Calculated properties

V_O in a-In-Ga-O (In:Ga = 2:1), 180-atom sample no. 3 | DD-PBE0 + transition-state theory with r²SCAN prefactors (remark: a learned potential made the glass; not checked against measurements) | log₁₀(D / cm² s⁻¹) in charge state +2 at 100 °C -17.7 | log₁₀(D / cm² s⁻¹) in charge state +2 at 200 °C -13.9 | log₁₀(D / cm² s⁻¹) in charge state +2 at 300 °C -11.5 | log₁₀(D / cm² s⁻¹) in charge state +2 at 400 °C -9.8
O-vacancy defect in a-In-Ga-Zn-O of metal composition In:Ga:Zn = 2:3:1 (atomic), 174-atom sample no. 1 | r²SCAN + transition-state theory (remark: a learned potential made the glass; not checked against measurements) | log₁₀(D / cm² s⁻¹) in charge state +2 at 100 °C -23.7 | log₁₀(D / cm² s⁻¹) in charge state +2 at 200 °C -18.8 | log₁₀(D / cm² s⁻¹) in charge state +2 at 300 °C -15.7 | log₁₀(D / cm² s⁻¹) in charge state +2 at 400 °C -13.5
oxygen vacancy (V_O) in low-density amorphous InGaZnO4 (ρ = 5.53 g/cm³), 168-atom sample no. 7 | HSE06 + transition-state theory with r²SCAN prefactors (remark: a learned potential made the glass; not checked against measurements) | log₁₀(D / cm² s⁻¹) in charge state +2 at 100 °C -23.6 | log₁₀(D / cm² s⁻¹) in charge state +2 at 200 °C -18.7 | log₁₀(D / cm² s⁻¹) in charge state +2 at 300 °C -15.6 | log₁₀(D / cm² s⁻¹) in charge state +2 at 400 °C -13.4
V_O in a-Ga-Zn-O (Ga:Zn = 1:2), 156-atom sample no. 4 | r²SCAN + transition-state theory (remark: a learned potential made the glass; not checked against measurements) | log10 of the defect diffusion coefficient in cm²/s at 100 °C, with the Fermi level at the CBM and trapping at charge 0 -25.3 | log10 of the defect diffusion coefficient in cm²/s at 200 °C, with the Fermi level at the CBM and trapping at charge 0 -19.7 | log10 of the defect diffusion coefficient in cm²/s at 300 °C, with the Fermi level at the CBM and trapping at charge 0 -16.1 | log10 of the defect diffusion coefficient in cm²/s at 400 °C, with the Fermi level at the CBM and trapping at charge 0 -13.7
an O vacancy in amorphous In-Ga-Zn oxide (In:Ga:Zn = 1:3:6), 154-atom sample no. 7 | HSE06 + transition-state theory with r²SCAN prefactors (remark: a learned potential made the glass; not checked against measurements) | log₁₀(D / cm² s⁻¹) in charge state +2 at 100 °C -27.5 | log₁₀(D / cm² s⁻¹) in charge state +2 at 200 °C -22.1 | log₁₀(D / cm² s⁻¹) in charge state +2 at 300 °C -18.7 | log₁₀(D / cm² s⁻¹) in charge state +2 at 400 °C -16.3
interstitial H in amorphous In-Ga-Zn-O with an In:Ga:Zn atomic ratio of 1:2:1, 171-atom sample no. 7 | HSE06 + transition-state theory with r²SCAN prefactors (remark: a learned potential made the glass; the activation energy is too high, to judge by measurements) | log10 of the defect diffusion coefficient in cm²/s at 100 °C, with the Fermi level at the CBM and trapping at charge -1 -16.9 | log10 of the defect diffusion coefficient in cm²/s at 300 °C, with the Fermi level at the CBM and trapping at charge -1 -11.5 | log10 of the defect diffusion coefficient in cm²/s at 400 °C, with the Fermi level at the CBM and trapping at charge -1 -10.1
O-vacancy defect in a-In-Ga-Zn-O of metal composition In:Ga:Zn = 1:1:4 (atomic), 156-atom sample no. 4 | DD-PBE0 + transition-state theory with r²SCAN prefactors (remark: a learned potential made the glass; not checked against measurements) | log10 of the defect diffusion coefficient in cm²/s at 100 °C, with the Fermi level at the CBM and trapping at charge 0 -31.1 | log10 of the defect diffusion coefficient in cm²/s at 200 °C, with the Fermi level at the CBM and trapping at charge 0 -24.5 | log10 of the defect diffusion coefficient in cm²/s at 300 °C, with the Fermi level at the CBM and trapping at charge 0 -20.3 | log10 of the defect diffusion coefficient in cm²/s at 400 °C, with the Fermi level at the CBM and trapping at charge 0 -17.3
O-vacancy defect in a-In-Ga-Zn-O of metal composition In:Ga:Zn = 3:1:2 (atomic), mean over samples | HSE06 + transition-state theory with r²SCAN prefactors (remark: a learned potential made the glass; not checked against measurements) | log₁₀(D / cm² s⁻¹) in charge state +2 at 100 °C -20.6 | log₁₀(D / cm² s⁻¹) in charge state +2 at 200 °C -16.5 | log₁₀(D / cm² s⁻¹) in charge state +2 at 300 °C -13.9 | log₁₀(D / cm² s⁻¹) in charge state +2 at 400 °C -12.0
interstitial H in non-crystalline Ga-Zn oxide of metal ratio Ga:Zn = 2:1, 168-atom sample no. 5 | HSE06 + transition-state theory with r²SCAN prefactors (remark: a learned potential made the glass; the activation energy is too high, to judge by measurements) | log10 of the defect diffusion coefficient in cm²/s at 100 °C, with the Fermi level at the CBM and trapping at charge -1 -25.1 | log10 of the defect diffusion coefficient in cm²/s at 200 °C, with the Fermi level at the CBM and trapping at charge -1 -20.0 | log10 of the defect diffusion coefficient in cm²/s at 300 °C, with the Fermi level at the CBM and trapping at charge -1 -16.7 | log10 of the defect diffusion coefficient in cm²/s at 400 °C, with the Fermi level at the CBM and trapping at charge -1 -14.4
an O vacancy in amorphous Ga-Zn oxide (Ga:Zn = 1:5), 150-atom sample no. 4 | r²SCAN + transition-state theory (remark: a learned potential made the glass; not checked against measurements) | log10 of the defect diffusion coefficient in cm²/s at 100 °C, with the Fermi level at the CBM and trapping at charge 0 -17.9 | log10 of the defect diffusion coefficient in cm²/s at 200 °C, with the Fermi level at the CBM and trapping at charge 0 -14.3 | log10 of the defect diffusion coefficient in cm²/s at 300 °C, with the Fermi level at the CBM and trapping at charge 0 -12.0 | log10 of the defect diffusion coefficient in cm²/s at 400 °C, with the Fermi level at the CBM and trapping at charge 0 -10.4
an O vacancy in amorphous Ga2O3, 180-atom sample no. 2 | HISS + transition-state theory with r²SCAN prefactors (remark: a learned potential made the glass; not checked against measurements) | log₁₀(D / cm² s⁻¹) in charge state +2 at 100 °C -26.6 | log₁₀(D / cm² s⁻¹) in charge state +2 at 200 °C -21.4 | log₁₀(D / cm² s⁻¹) in charge state +2 at 300 °C -18.0 | log₁₀(D / cm² s⁻¹) in charge state +2 at 400 °C -15.7
O-vacancy defect in a-In-Ga-Zn-O of metal composition In:Ga:Zn = 3:1:1 (atomic), 168-atom sample no. 4 | HSE06 (relaxed in HSE06) + transition-state theory with r²SCAN prefactors (remark: a learned potential made the glass; not checked against measurements) | log10 of the defect diffusion coefficient in cm²/s at 100 °C, with the Fermi level at the CBM and trapping at charge 0 -17.8 | log10 of the defect diffusion coefficient in cm²/s at 200 °C, with the Fermi level at the CBM and trapping at charge 0 -14.3 | log10 of the defect diffusion coefficient in cm²/s at 300 °C, with the Fermi level at the CBM and trapping at charge 0 -12.1 | log10 of the defect diffusion coefficient in cm²/s at 400 °C, with the Fermi level at the CBM and trapping at charge 0 -10.5
interstitial H in non-crystalline Ga-Zn oxide of metal ratio Ga:Zn = 5:1, 174-atom sample no. 2 | HSE06 + transition-state theory with r²SCAN prefactors (remark: a learned potential made the glass; the activation energy is too high, to judge by measurements) | log₁₀(D / cm² s⁻¹) in charge state +1 at 100 °C -14.2 | log₁₀(D / cm² s⁻¹) in charge state +1 at 200 °C -11.7 | log₁₀(D / cm² s⁻¹) in charge state +1 at 300 °C -10.1 | log₁₀(D / cm² s⁻¹) in charge state +1 at 400 °C -9.0
an O vacancy in amorphous In-Zn oxide (In:Zn = 1:1), 162-atom sample no. 2 | r²SCAN + transition-state theory (remark: a learned potential made the glass; not checked against measurements) | log₁₀(D / cm² s⁻¹) in charge state +2 at 100 °C -20.3 | log₁₀(D / cm² s⁻¹) in charge state +2 at 200 °C -16.5 | log₁₀(D / cm² s⁻¹) in charge state +2 at 300 °C -14.1 | log₁₀(D / cm² s⁻¹) in charge state +2 at 400 °C -12.4
interstitial H in amorphous In-Ga-Zn oxide (In:Ga:Zn = 1:4:1), 174-atom sample no. 2 | r²SCAN + transition-state theory (remark: a learned potential made the glass; the activation energy is too high, to judge by measurements) | log10 of the defect diffusion coefficient in cm²/s at 100 °C, with the Fermi level at the CBM and trapping at charge -1 -18.7 | log10 of the defect diffusion coefficient in cm²/s at 200 °C, with the Fermi level at the CBM and trapping at charge -1 -15.1 | log10 of the defect diffusion coefficient in cm²/s at 300 °C, with the Fermi level at the CBM and trapping at charge -1 -12.8 | log10 of the defect diffusion coefficient in cm²/s at 400 °C, with the Fermi level at the CBM and trapping at charge -1 -11.1
an O vacancy in amorphous In-Ga-Zn oxide (In:Ga:Zn = 2:1:2), 161-atom sample no. 6 | HSE06 + transition-state theory with r²SCAN prefactors (remark: a learned potential made the glass; not checked against measurements; the highest saddle's energy is only estimated; corrected for the glass's own relaxation) | log10 of the defect diffusion coefficient in cm²/s at 300 °C, with the Fermi level at the CBM and trapping at charge 0 -16.3 | log10 of the defect diffusion coefficient in cm²/s at 400 °C, with the Fermi level at the CBM and trapping at charge 0 -14.2
interstitial H in non-crystalline In-Zn oxide of metal ratio In:Zn = 2:1, 168-atom sample no. 5 | r²SCAN + transition-state theory (remark: a learned potential made the glass; the activation energy is too high, to judge by measurements) | log₁₀(D / cm² s⁻¹) in charge state +1 at 100 °C -18.6 | log₁₀(D / cm² s⁻¹) in charge state +1 at 200 °C -15.0 | log₁₀(D / cm² s⁻¹) in charge state +1 at 300 °C -12.7 | log₁₀(D / cm² s⁻¹) in charge state +1 at 400 °C -11.0
an O vacancy in amorphous In-Ga-Zn oxide (In:Ga:Zn = 2:1:3), 162-atom sample no. 5 | HSE06 + transition-state theory with r²SCAN prefactors (remark: a learned potential made the glass; not checked against measurements) | log10 of the defect diffusion coefficient in cm²/s at 100 °C, with the Fermi level at the CBM and trapping at charge 0 -20.9 | log10 of the defect diffusion coefficient in cm²/s at 200 °C, with the Fermi level at the CBM and trapping at charge 0 -17.0 | log10 of the defect diffusion coefficient in cm²/s at 300 °C, with the Fermi level at the CBM and trapping at charge 0 -14.5 | log10 of the defect diffusion coefficient in cm²/s at 400 °C, with the Fermi level at the CBM and trapping at charge 0 -12.6
O-vacancy defect in a-In-Ga-Zn-O of metal composition In:Ga:Zn = 2:1:1 (atomic), 171-atom sample no. 5 | DD-PBE0 + transition-state theory with r²SCAN prefactors (remark: a learned potential made the glass; not checked against measurements) | log10 of the defect diffusion coefficient in cm²/s at 100 °C, with the Fermi level at the CBM and trapping at charge 0 -33.0 | log10 of the defect diffusion coefficient in cm²/s at 200 °C, with the Fermi level at the CBM and trapping at charge 0 -26.2 | log10 of the defect diffusion coefficient in cm²/s at 300 °C, with the Fermi level at the CBM and trapping at charge 0 -21.7 | log10 of the defect diffusion coefficient in cm²/s at 400 °C, with the Fermi level at the CBM and trapping at charge 0 -18.6
V_O in a-In-Zn-O (In:Zn = 1:2), 156-atom sample no. 4 | HISS + transition-state theory with r²SCAN prefactors (remark: a learned potential made the glass; not checked against measurements) | log₁₀(D / cm² s⁻¹) in charge state +2 at 100 °C -17.3 | log₁₀(D / cm² s⁻¹) in charge state +2 at 200 °C -14.2 | log₁₀(D / cm² s⁻¹) in charge state +2 at 300 °C -12.2 | log₁₀(D / cm² s⁻¹) in charge state +2 at 400 °C -10.8
interstitial H in non-crystalline In-Ga oxide of metal ratio In:Ga = 1:1, 180-atom sample no. 8 | HSE06 (relaxed in HSE06) + transition-state theory with r²SCAN prefactors (remark: a learned potential made the glass; the activation energy is too high, to judge by measurements) | log₁₀(D / cm² s⁻¹) in charge state +1 at 100 °C -21.3 | log₁₀(D / cm² s⁻¹) in charge state +1 at 200 °C -16.9 | log₁₀(D / cm² s⁻¹) in charge state +1 at 300 °C -14.1 | log₁₀(D / cm² s⁻¹) in charge state +1 at 400 °C -12.1
an O vacancy in amorphous In-Ga-Zn oxide (In:Ga:Zn = 5:1:6), 162-atom sample no. 1 | HISS + transition-state theory with r²SCAN prefactors (remark: a learned potential made the glass; not checked against measurements; the highest saddle's energy is only estimated) | log₁₀(D / cm² s⁻¹) in charge state +2 at 100 °C -18.9 | log₁₀(D / cm² s⁻¹) in charge state +2 at 200 °C -15.1 | log₁₀(D / cm² s⁻¹) in charge state +2 at 300 °C -12.7 | log₁₀(D / cm² s⁻¹) in charge state +2 at 400 °C -10.9
interstitial H in amorphous In-Zn oxide (In:Zn = 1:3), mean over samples | r²SCAN + transition-state theory (remark: a learned potential made the glass; the activation energy is too high, to judge by measurements) | log₁₀(D / cm² s⁻¹) in charge state +1 at 100 °C -18.7 | log₁₀(D / cm² s⁻¹) in charge state +1 at 200 °C -15.0 | log₁₀(D / cm² s⁻¹) in charge state +1 at 300 °C -12.5 | log₁₀(D / cm² s⁻¹) in charge state +1 at 400 °C -10.8
interstitial H in non-crystalline In-Ga oxide of metal ratio In:Ga = 1:5, 180-atom sample no. 6 | r²SCAN + transition-state theory (remark: a learned potential made the glass; the activation energy is too high, to judge by measurements) | log₁₀(D / cm² s⁻¹) in charge state +1 at 100 °C -22.7 | log₁₀(D / cm² s⁻¹) in charge state +1 at 200 °C -18.3 | log₁₀(D / cm² s⁻¹) in charge state +1 at 300 °C -15.3 | log₁₀(D / cm² s⁻¹) in charge state +1 at 400 °C -13.2